Simulation summary

formula & symmetry & system & functional & remark & migration barrier for diffusion within the (100) plane (without zero-point energy) [eV] & migration barrier for diffusion within the (100) plane (with zero-point energy from r2SCAN) [eV] \\
\hline
orthorhombic iridium monosilicide & Pnma, orthorhombic & S_i migration, via a kick-out step in which S replaces a lattice Si atom & PBEsol on rescaled r²SCAN geometries & not checked against measurements & 1.67 & 1.63 \\